First-principles data

O-vacancy–2H complex near the interface of an Al2O3 overlayer on GaN(0001), 0.8 Å into the amorphous Al2O3 from interface 1, the Ga face, (0001), of GaN against Al2O3
functional: HISS
remark: one site in one model; the passivant doesn't stay bonded at the defect; a nearby site is lower; a lower state of another sort isn't counted; the same calculation in HSE06 missed its lab check
+4/+2 CTL relative to the GaN VBM: 1.20 eV

wurtzite AlN(0001) sandwiched between short-circuited Ru(0001) electrodes, 8 cation planes thick, hcp Ru strained to fit the film, abrupt single-domain model, with 1/3 N removed for each outermost cation at its top interface, polarized toward the top interface
functional: RPBE on r2SCAN+rVV10 geometries
remark: not checked against measurements; includes any change in the interface's reconstruction
energy change from the stoichiometric interface (relative to N2 at 0 K, uncorrected): 2.74 eV per N removed

Zn on Al's site near the interface of amorphous Al2O3 on amorphous InGaZnO4, 0.9 Å into the amorphous Al2O3 from interface 1, at a site bonded to 4 O, Fermi level at the VBM of amorphous InGaZnO4, against hcp Zn and fcc Al
functional: HSE06
remark: one site in one model; a hybrid's energy for a metal is a doubtful reference; not checked against measurements
E^f (q = -1): 6.92 eV

amorphous SiO2 with 4.1 OH per nm², band of the bend of CH bonded to two C and Hf (the 6th highest in wavenumber of 6 such; 3 modes per cell) at the reacting site before the step O-H* + (O)2Hf(C5H5)(NMe2)* → (O)3Hf(C5H5)* + HNMe2 (earlier: HfCp(NMe2)3 binds at O-H and loses NMe2 as HNMe2, then the grafted group loses NMe2 as HNMe2 to another O-H), 1.5 nm² cell
functional: r2SCAN+rVV10
remark: such values missed their lab check in r2SCAN+rVV10; one small patch, and a learned potential made the glass
harmonic wavenumber of the lowest mode in the band: 812 cm^-1
ω_harm (highest mode of the band): 825 cm^-1

fluorinated rutile GeO2(110) with 5.6 terminal and 5.6 bridging F per nm², etch step *GeF2 + *O + HF(g) + H2O(g) → *GeF2-F + *O-H + H2O(g) (HF splitting its H-F bond over GeF2 and O, with H2O as the proton's relay), at a site with one Ge that starts bonded to O at 1.84, O at 1.84, O at 1.86, O at 1.86, F at 1.92 and F at 1.92 Å, 1.07 nm² cell
functional: r2SCAN+rVV10
remark: other bonds change too; sensitive to the slab's thickness; the saddle covers only part of the step; so low a frequency is only rough
transition-state imaginary frequency ν‡ (lower limit): 160 cm^-1

Ni2Al3 in P-3m1, In on Ni's site
functional: r2SCAN
remark: not checked against measurements
dissolution energy of In with elemental bulk In and Ni as reference states: 2.86 eV

non-crystalline HfO2 layer over a non-crystalline In3GaZn2O8 underlayer, Hf atom (bonded to 6 O at 2.00 to 2.33 Å; 2.2 Å from the defect's centre; at the interface) at an O vacancy (charge +2; 0.1 Å into the amorphous HfO2 from the interface) in a stack
functional: r2SCAN ΔSCF on HSE06 geometries
remark: atoms' shifts narrowly missed their lab check; one small model of the interface; includes a wider rearrangement of the stack; atoms move off their sites; the frozen core made Hf's shifts 21% too large in test molecules
defect-induced shift in the Hf 4f binding energy of the same atom: 0.43 eV

atomic H adsorbed on Al-terminated γ-TiAl(110) precovered with 15.3 Al per nm², 1.37 nm² cell
functional: r2SCAN+rVV10//rev-vdW-DF2
remark: the same calculation in rev-vdW-DF2 missed its lab check on clean surfaces; the slab's lower magnetic state isn't used
reaction energy of formation from gaseous H2: -0.47 eV
adsorption energy relative to that on the clean surface (positive = destabilized): 0.17 eV